First-principles data

HSE06 run on aluminum nitride, Mg(Al)–V(Al) center (remark: Mg_Al–v_Al(+2) can rearrange into a lower defect; the host may rearrange around Mg_Al–v_Al(+2); Mg_Al–v_Al can rearrange into a lower defect; v_Al can rearrange into a lower defect) finished: binding energy of the complex (energy cost of separating the pair) for p-type limit, EF = Ev = 0.53 eV